Simulation summary

With MACE-MPA-0 (machine-learned potential), we obtain for the point defect Sr_La (3-fold site) in La7Pt2Te2 (space group No. 44) (1 out of 21) a substitutional energy of 0.21 eV.
With DFT (PBEsol), we obtain for the (10-10) surface of Ti3MoRh2 (space group P-3m1) (7.5 Å film) a work function Φ of 3.73 eV.
With DFT (PBEsol), we obtain for YAgAl4Ge2 (space group No. 166) a bulk modulus of 84 GPa.
With r2SCAN+rVV10, we obtain for the (010) surface plane of Sc6IrCo5 (space group No. 65) (slab thickness = 19.7 Å) a work function Φ of 4.11 eV.
With PET-OMat-S (machine-learned potential), we obtain for the point defect Ge_Si in Nb2MnSi2 (space group No. 127) (1 out of 12) (remark: not the ground state) a substitutional energy of 0.69 eV.
Calculations on Hf3Zr2C3N2 (space group No. 8) with r2SCAN+rVV10+SOC yield a N(E) within ~0.4 eV of E_F of 0.211 states/eV per atom.
With PET-OMAD-S (machine-learned potential), we obtain for Ag2GeSiS4 (space group No. 31) a G_H of 15.70 GPa, a VRH-averaged elastic modulus E of 42.54 GPa, an isotropic Poisson ratio (VRH) of 0.355, a polycrystalline longitudinal sound velocity of 3.994 km s⁻¹, a polycrystalline transverse sound velocity of 1.893 km s⁻¹ and a θ_D from elastic constants of 229.6 K.
Calculations on the point defect Ni_Rh (next to 1 As, 2 Rh and 5 Sn) in Rh4Sn3As (space group No. 6) (1 out of 16) with r2SCAN meta-GGA yield a N(E) within ~0.4 eV of E_F of 0.398 states/eV per atom.
Calculations on the neutral point defect B_i in MnCo2Ga4 (space group No. 123) (vs. pure elements, 28 atoms/cell) with r2SCAN+rVV10 (remark: doubtful: it includes the strain energy of another functional's geometry) yield a defect formation energy of 1.85 eV.
With DFT (PBEsol), we obtain for Bi substituting for Sn (6-fold site) in YV6Sn6 (space group P6/mmm) (1 in 18) a substitutional energy of 0.77 eV.
Calculations on the point defect Sb_S in TiPt2SSe5 (space group No. 156) (1 out of 4) with r2SCAN+D3(BJ) yield a cell parameter a of 3.666 Å, a unit-cell parameter c of 16.32 Å, a mean distance between the dopant and its 3 nearest neighbours of 2.645 Å and a relative change in mean atomic volume of -0.640 %.
With TASK, we obtain for LaIrCoP2 (space group No. 119) a N(E) within ~0.4 eV of E_F of 0.603 states/eV per atom.